Simulation summary

At the DFT-PBEsol level, the band of the antisymmetric deformation of CH3 bonded to N (mixed with the umbrella of CH3 bonded to N; the higher in wavenumber of 2 such; 2 modes per cell) at the reacting site before the step NMe2* → MeN=CH2* + H* (earlier: NMe2 is adsorbed alone) on adsorbate-free Ru(0001) (simulation cell of 1.0 nm²) (remark: such values missed their lab check in r2SCAN+rVV10) shows an intensity-weighted average harmonic wavenumber of 1430 cm⁻¹.